non-crystalline SiO2 carrying 4.1 Si-CH3 terminations per nm² of surface, surface C atom (bonded to 3 H, and to Cl of the adsorbate; 0.9 Å below the adsorbate-free surface's top heavy atom) beside reacted Cl2 (split into CH3Cl (with CH3 from the slab, with no bond to the surface) and Cl (on Si)), adsorbate coverage of 0.69 per nm² by r2SCAN ΔSCF on r2SCAN+rVV10 geometries (remark: its lab check passed, but had no case like this; one small patch, and a learned potential made the glass; other products may be lower) → BE(C 1s) relative to E_vac of the surface prior to adsorption (single-line experimental calibration) 291.20 eV